| Compound | Space group | Theory | Result |
|---|---|---|---|
| HgMg3O4 | C2/m | DFT (r2SCAN) | volume per atom 10.7 A^3/atom |
| Cu2BeBr4 | I-42m | MACE-MPA-0 (machine-learned potential) | C44 16.64 GPa; Poisson's ratio (Hill) 0.281; longitudinal wave velocity of the polycrystalline aggregate 3.122 km/s; speed of sound (shear waves, polycrystal) 1.724 km/s; Debye temperature from elastic constants 195.1 K |